DFT results

formula  space group  system  theory  remark  γ_surf [J m-2]
YNi2Sb2  P4/nmm  (100) surface, 6.5 Å film  DFT (PBEsol)  -  0.97
RuGeSi(001) surface  P4/nmm  16.1 Å thick film  vdW-DF2  doubtful: it includes the strain energy of another functional's geometry  0.46
Ni2PdCo2(001) surface  I4/mmm  8.8 Å thick film  DFT (PBEsol)  -  2.49
ordered InP0.5Sb0.5(110) surface  Amm2  6.4 Å thick film  HSE06 hybrid DFT  doubtful: it includes the strain energy of another functional's geometry  0.30
CuLaO3(010) surface  Ama2  19.0 Å thick film  MACE-MPA-0 (machine-learned potential)  -  0.95
OsCsNO3(010) surface  Pnma  7.3 Å thick film  r2SCAN meta-GGA  -  0.13
RhCoBaGe2(100) surface  I-4m2  4.1 Å thick film  DFT-LDA  doubtful: it includes the strain energy of another functional's geometry  1.48
PtBaTeO6(11-20) surface  P312  5.3 Å thick film  HISS  doubtful: it includes the strain energy of another functional's geometry  1.37
ordered MgS0.5Te0.5(11-20) surface  R3m  10.6 Å thick film  HISS+SOC  doubtful: it includes the strain energy of another functional's geometry  0.36
BaAg4Sb2  P42/mnm  (100) surface, 12.7 Å film  r2SCAN+SOC  doubtful: it includes the strain energy of another functional's geometry  0.54
Co2RuMo3Si3(11-20) surface  P3m1  7.9 Å thick film  HSEsol  doubtful: it includes the strain energy of another functional's geometry  2.49
NiRhF6  R-3  (10-10) surface, 4.3 Å film  r2SCAN meta-GGA  -  0.81
V3C(110) surface  Cmcm  8.4 Å thick film  DFT (PBEsol)  -  3.62
Al4Cu2Ti3(010) surface  C2/m  6.4 Å thick film  AM05  doubtful: it includes the strain energy of another functional's geometry  2.04
MgCaF4(110) surface  C2/c  9.6 Å thick film  DFT (PBEsol)  -  0.65
Pu  Fddd  (100) surface, 9.6 Å film  DFT (PBEsol)  -  2.56